DFT results

GaB2As3 [P3m1, #156], Si_B center (site 1 of 2), 1 in 8; SCAN (remark: doubtful: it includes the strain energy of another functional's geometry); ΔE_sub 0.95 eV
B2 CuPd, Mn_Cu center, 1 in 16; MACE-MPA-0 (machine-learned potential); ΔE_sub -0.61 eV
In2NP [P3m1, #156], O_N center, 1 in 9; MACE-MPA-0 (machine-learned potential); ΔE_sub -2.67 eV
CaPbS2 [R-3m, #166], Bi_S center, 1 in 14; PET-MAD-S 1.6 (machine-learned potential); ΔE_sub 3.42 eV